Simulation summary

With PET-OMat-S (machine-learned potential), we obtain for tetragonal GeZn2PAs (P4mm, #99) an energy of formation of 0.10 eV per atom.
With PBE+U, we obtain for Tb2EuNi2 (C2/m) an energy of formation of -0.26 eV per atom.
Calculations on hexagonal SbPbS2 (P63/mmc, #194) with AM05 yield an energy of formation of -0.06 eV per atom.
Calculations on tetragonal ZnIn2SiO6 (P4/mmm, #123) with SevenNet-0 (machine-learned potential) yield an energy of formation of -1.29 eV per atom.
Calculations on orthorhombic NbAg (Cmmm, #65) with DFT (PBEsol) yield an energy of formation of 0.22 eV per atom.
With DFT (LDA), we obtain for CdSnO2 (P4/nmm) an energy of formation of -1.28 eV per atom.
Calculations on tetragonal CrTaC2 (P4/mmm, #123) with MACE-MPA-0 (machine-learned potential) yield an energy of formation of -0.24 eV per atom.
Calculations on orthorhombic Er2V9Co3 (Cmcm, #63) with DFT (PBE) yield an energy of formation of 0.01 eV per atom.